{"formula": "Ca2PtAu", "sg": "Amm2, #38", "case": "(010)-oriented surface, 3.9-Å-thick slab", "xc": "DFT-LDA", "remark": "doubtful", "density of electronic states g(E) within roughly 0.2 eV on either side of the Fermi level [states/eV per atom]": 0.625}
{"formula": "Al", "sg": "I4/mmm", "case": "(110) surface, 22.0 Å film", "xc": "AM05", "remark": "doubtful", "density of electronic states g(E) within roughly 0.2 eV on either side of the Fermi level [states/eV per atom]": 0.480}
{"formula": "TaCo6Si6", "sg": "P6/mmm, #191", "case": "(10-11)-oriented surface, 10.9-Å-thick slab", "xc": "BEEF-vdW", "density of electronic states g(E) within roughly 0.2 eV on either side of the Fermi level [states/eV per atom]": 0.621}
{"formula": "BaPdP", "sg": "I41md", "xc": "HSE06 hybrid DFT", "density of electronic states g(E) within roughly 0.2 eV on either side of the Fermi level [states/eV per atom]": 0.471}
{"formula": "Ag2Al7", "sg": "P-31m", "xc": "r2SCAN meta-GGA", "remark": "doubtful", "density of electronic states g(E) within roughly 0.2 eV on either side of the Fermi level [states/eV per atom]": 0.288}
{"formula": "PdAuSn6Sb2", "sg": "C2, #5", "xc": "DFT (PBEsol)", "remark": "doubtful", "density of electronic states g(E) within roughly 0.2 eV on either side of the Fermi level [states/eV per atom]": 0.436}
{"formula": "VPt7", "sg": "I4/mmm, #139", "case": "(100)-oriented surface, 7.8-Å-thick slab", "xc": "r2SCAN meta-GGA", "density of electronic states g(E) within roughly 0.2 eV on either side of the Fermi level [states/eV per atom]": 0.981, "spin polarization near the Fermi level [%]": 13.49, "largest single-site spin moment (m_max) [Bohr magnetons]": 1.731}
{"formula": "TaAu5", "sg": "Amm2, #38", "xc": "HSEsol", "density of electronic states g(E) within roughly 0.2 eV on either side of the Fermi level [states/eV per atom]": 0.360}
{"formula": "MgRh2Al", "sg": "P4/mmm, #123", "case": "(110)-oriented surface, 4.2-Å-thick slab", "xc": "HSE06 hybrid DFT", "density of electronic states g(E) within roughly 0.2 eV on either side of the Fermi level [states/eV per atom]": 0.376}
{"formula": "Co2ZnGe", "sg": "P4/mmm, #123", "xc": "DFT (PBEsol)", "density of electronic states g(E) within roughly 0.2 eV on either side of the Fermi level [states/eV per atom]": 0.610, "average band velocity magnitude at EF [10⁵ m/s]": 2.609, "G_VRH [GPa]": 66.37, "Young's modulus E in the Hill approximation [GPa]": 178.7, "c11 [GPa]": 240.1, "c12 [GPa]": 189.8}
{"formula": "Hf5Zn3", "sg": "P4/mmm, #123", "xc": "WC", "density of electronic states g(E) within roughly 0.2 eV on either side of the Fermi level [states/eV per atom]": 0.676}
{"formula": "AgAl", "case": "(100) film, about 9 Å thick ({110} on the underlying cubic axes), with Sn for the outermost Al", "xc": "vdW-DF2", "remark": "doubtful", "density of electronic states g(E) within roughly 0.2 eV on either side of the Fermi level [states/eV per atom]": 0.340}
{"formula": "Cr3Rh4", "sg": "C2/m, #12", "case": "(001)-oriented surface, 11.6-Å-thick slab", "xc": "HSE06 hybrid DFT", "density of electronic states g(E) within roughly 0.2 eV on either side of the Fermi level [states/eV per atom]": 0.841}
{"formula": "BaIrO3", "sg": "P63mc", "case": "(10-10) surface, 9.9 Å film", "xc": "HSEsol", "density of electronic states g(E) within roughly 0.2 eV on either side of the Fermi level [states/eV per atom]": 0.302}
{"formula": "PtTa2S2Se4", "sg": "C2/m", "case": "sheet, 2 layers", "xc": "r²SCAN+D3(BJ)", "density of electronic states g(E) within roughly 0.2 eV on either side of the Fermi level [states/eV per atom]": 0.143}
{"formula": "VPtSe3Te", "sg": "Pm, #6", "xc": "HSE06+D3(BJ)", "density of electronic states g(E) within roughly 0.2 eV on either side of the Fermi level [states/eV per atom]": 0.055, "spin polarization near the Fermi level [%]": 20.95, "largest single-site spin moment (m_max) [Bohr magnetons]": 1.366}